SnHgCuAgS₄ (I-4, tetragonal), +1.5% equibiaxial strain in (100), other strain components zero by DFT-PBEsol → lowest optical phonon at the zone centre (negative if imaginary) 37.35 cm⁻¹
WMoO6 (R3m), at 2 GPa by DFT-PBEsol → lowest optical phonon at the zone centre (negative if imaginary) -60.32 cm⁻¹
SrZn2GaSi (I4mm) by MACE-MPA-0 (machine-learned potential) → lowest optical phonon at the zone centre (negative if imaginary) 59.67 cm⁻¹
Cs₆OTe₂ (Fm-3m, cubic) by DFT-r2SCAN → lowest optical phonon at the zone centre (negative if imaginary) 22.98 cm⁻¹, mean electronic relative permittivity 4.105, long-wavelength refractive index (mean over directions) 2.026, birefringence (extraordinary less ordinary index) 0.000
H₆O₂ICl (R3m, rhombohedral), under biaxial strain of -3% in the (0001) plane by rVV10 → lowest optical phonon at the zone centre (negative if imaginary) 70.46 cm⁻¹
ordered PdNi₂Zn₀.₅Cd₂.₅ (I4/mmm, tetragonal), at 1.5 GPa by DFT-r2SCAN → lowest optical phonon at the zone centre (negative if imaginary) 74.77 cm⁻¹
barium hafnium zirconium oxide (Ba₃HfZr₂O₉) (P-3m1, trigonal), applied [0001]–[11-20] shear of +2.25% by DFT-r2SCAN → lowest optical phonon at the zone centre (negative if imaginary) 87.19 cm⁻¹
barium palladium fluoride (BaPdF₆) (Fm-3m, cubic) by DFT-PBEsol → lowest optical phonon at the zone centre (negative if imaginary) -26.98 cm⁻¹, mean electronic relative permittivity 2.334, long-wavelength refractive index (mean over directions) 1.528, birefringence (extraordinary less ordinary index) 0.000
BiSr₂SbO₆ (R-3, rhombohedral) by DFT-PBEsol → lowest optical phonon at the zone centre (negative if imaginary) 75.74 cm⁻¹, mean electronic relative permittivity 5.133, long-wavelength refractive index (mean over directions) 2.266, birefringence (extraordinary less ordinary index) -0.101
ordered In₀.₄Al₀.₆P₀.₈Sb₀.₂ (R3m, rhombohedral), under biaxial strain of +1% in the (11-20) plane by DFT-PBEsol → lowest optical phonon at the zone centre (negative if imaginary) 40.44 cm⁻¹
Fe-Ga compound Fe₄Ga₃ (I4/mmm, tetragonal), cell parameters taken from Fe₄Al₃ by DFT-r2SCAN → lowest optical phonon at the zone centre (negative if imaginary) 100.7 cm⁻¹
CsPSSe₂ (Immm, orthorhombic) by DFT-HSE06 → lowest optical phonon at the zone centre (negative if imaginary) 28.97 cm⁻¹
Si5C (P3m1), +1.6% biaxial strain in the (0001) plane by Tersoff (force field) → lowest optical phonon at the zone centre (negative if imaginary) 133.2 cm⁻¹
ScGaN2 (Amm2) by DFT-PBEsol → lowest optical phonon at the zone centre (negative if imaginary) 65.98 cm⁻¹
Ru-Ni-Au compound Ru₄NiAu (P4/mmm, tetragonal) by GAM → lowest optical phonon at the zone centre (negative if imaginary) 68.34 cm⁻¹
BaHgAsH (P4/nmm), -1.5% biaxial strain in the (001) plane, other dimensions held by DFT-PBEsol → lowest optical phonon at the zone centre (negative if imaginary) 42.51 cm⁻¹
europium manganese antimonide (EuMn₂Sb₂) (P3m1, trigonal) by DFT-r2SCAN → lowest optical phonon at the zone centre (negative if imaginary) 69.62 cm⁻¹
AgCuCdSnTe4 (I-4) by MACE-MPA-0 (machine-learned potential) → lowest optical phonon at the zone centre (negative if imaginary) 35.82 cm⁻¹
In₄Ga₂P₃Bi₃ (Pmm2, orthorhombic) by PET-MAD-S 1.6 (machine-learned potential) (remark: metallic, and in good metals electrons carry most of the heat; the lattice part leaves out scattering by electrons, so may be too high) → lowest optical phonon at the zone centre (negative if imaginary) 24.57 cm⁻¹, mean lattice thermal conductivity at 300 K 3.266 W/(m K), mean lattice thermal conductivity at 300 K with a single isotope of each element 3.275 W/(m K)
magnetite (Fe3O4) (Fd-3m), at 20 GPa by CHGNet 0.3.0 (machine-learned potential) → lowest optical phonon at the zone centre (negative if imaginary) -749.8 cm⁻¹
ZnGa2Se4 (P-42m) by DFT-PBEsol → lowest optical phonon at the zone centre (negative if imaginary) 72.12 cm⁻¹
ordered Hg₀.₂₅Zn₀.₇₅S₀.₅Se₀.₅ (Amm2, orthorhombic) by DFT-r2SCAN → lowest optical phonon at the zone centre (negative if imaginary) 24.72 cm⁻¹, mean lattice thermal conductivity at 300 K 2.689 W/(m K), mean lattice thermal conductivity at 300 K with a single isotope of each element 2.763 W/(m K)
CsNa2Bi (Pmmn), -0.5% uniaxial strain along [010] by DFT-PBEsol → lowest optical phonon at the zone centre (negative if imaginary) 37.87 cm⁻¹
beryllium zinc telluride (BeZn₃Te₄) (P-43m, cubic) by DFT-r2SCAN → lowest optical phonon at the zone centre (negative if imaginary) 60.07 cm⁻¹, mean electronic relative permittivity 7.578, long-wavelength refractive index (mean over directions) 2.753, birefringence (extraordinary less ordinary index) 0.000